DFT results

1. La4SbTe7 (space group P-4m2): r2SCAN+rVV10 heat of formation -1.61 eV atom⁻¹
2. AgCuRuO₄ (space group Imma, orthorhombic): r²SCAN heat of formation -0.77 eV atom⁻¹
3. NbWMo₄ (space group Cmmm, orthorhombic): r²SCAN heat of formation -0.07 eV atom⁻¹
4. Cu₆Ga₂Al (space group C2/m, monoclinic): r²SCAN heat of formation -0.10 eV atom⁻¹
5. Nb₃Mn₈Si (space group P3m1, trigonal): r²SCAN heat of formation -0.03 eV atom⁻¹
6. ScCo₃P₂ (space group C2/m, monoclinic): r²SCAN heat of formation -0.86 eV atom⁻¹
7. BaCaAg (space group P2₁/c, monoclinic): r²SCAN heat of formation -0.18 eV atom⁻¹
8. BiRuO4 (space group Pc): r²SCAN heat of formation -1.13 eV atom⁻¹
9. FeNpI₆ (space group P3̄1m, trigonal): r2SCAN+U+rVV10 heat of formation -0.86 eV atom⁻¹
10. Na6MoBr12 (space group R-3): r2SCAN+rVV10 heat of formation -1.23 eV atom⁻¹
11. MnPtAu₆ (space group C2/m, monoclinic): r²SCAN heat of formation -0.10 eV atom⁻¹
12. CaYGa (space group P6₃/mmc, hexagonal): r²SCAN heat of formation -0.47 eV atom⁻¹
13. Ba₈Ge₂Si (space group C2/m, monoclinic): r²SCAN heat of formation -0.39 eV atom⁻¹
14. LuYN₂ (space group R3̄m, rhombohedral): r²SCAN heat of formation -2.00 eV atom⁻¹
15. Lu6SeO12 (space group R-3): r²SCAN heat of formation -3.22 eV atom⁻¹
16. Nb₅Rh₄Au (space group P4/mmm, tetragonal): r²SCAN heat of formation -0.39 eV atom⁻¹